First-principles data

4H-silicon carbide, point defect $\mathrm{Cd_{Si}}$, 4H polytype, charge +1, spin 3/2, on the hexagonal site of Si, about C3v symmetry, nucleus: C with 4 Si at 1.88 to 1.89 Å, 2.88 Å from the atom with the most spin, mean of 3 alike, the higher in isotropic coupling's size of 2 such | r2SCAN on HSE06 geometries (remark: in a test radical the isotropic part was over 25% off the all-electron value) | ¹³C Fermi contact term a: 4.60 MHz | ¹³C anisotropic hyperfine parameter b (A∥ = a + 2b): 1.78 MHz
carbon [Fd$\bar{3}$m], point defect $\mathrm{Pd_{C}}$, charge -1, spin 3/2, about Td symmetry, nucleus: C with 4 C at 1.54 to 1.56 Å, 2.96 Å from the atom with the most spin, mean of 12 alike | DD-PBE0 on HSE06 geometries | ¹³C Fermi contact term a: 4.21 MHz | ¹³C anisotropic hyperfine parameter b (A∥ = a + 2b): -0.39 MHz | spin-up minus spin-down electron count in the atom's Voronoi cell: 0.017 electrons